We ran LAK on ordered AlP₀.₈Sb₀.₂ [R3m] (ε_biax = +1% in the (0001) plane) and found that its calculated band gap Eg is 0.65 eV.